1. Ru(Me-amd)2(CO)2 adsorbed on Ru(0001) precovered with 3.8 NH per nm², 1.59 nm² cell, Me-amd: N,N'-dimethylacetamidinate: rev-vdW-DF2 longest Ru–C bond in the adsorbed species 2.13 Å, longest C–O bond in the adsorbed species 1.21 Å